First-principles data

Crystal, Symmetry, Case, Method, Remark, C_Q(⁹¹Zr) [MHz], N↑ − N↓ in the atom's Voronoi cell [electrons]
monoclinic ZrO2, P21/c, "C(O)–Sc(Zr) center, charge 0, spin 1/2, on the O site with 3 Zr at a mean 2.09 Å, about C1 symmetry, nucleus: Zr with 6 O at 2.11 to 2.29 Å and 1 C at 2.22 Å, 2.22 Å from the atom with the most spin", PBEsol on HSE06 geometries, this charge is never the stable one, -33.5, 0.027